* Nb₄Al₄Si₇C₁₄ [P3m1]: r2SCAN net magnetization 0.00 μB/atom